DFT results

At the HSE06 level, Ca at the La position adjacent to Sr at the La position (CaLa–SrLa) in rhombohedral perovskite AlLaO3 shows a net magnetic moment of the defect with charge -2 of 0 μ_B.